* NaBeSb(11-20) slab (P6₃/mmc), 8.3 Å thick film: HSE06 hybrid DFT surface energy γ 0.7 J/m^2
* TaCoCuAl (P4mm), substitutional Fe impurity at the Co site (Fe(Co)), 1/8 substitution: r2SCAN meta-GGA substitution energy 0.5 eV
* SiP₂, substitutional Se impurity at the P site (Se(P)) (site 2 of 4) in a sheet, 1/32 substitution: r2SCAN+D3(BJ) (remark: doubtful) work function Φ 4.2 eV
* Ba₂Au₅Ga (I4mm): r2SCAN meta-GGA theoretical band gap 0.0 eV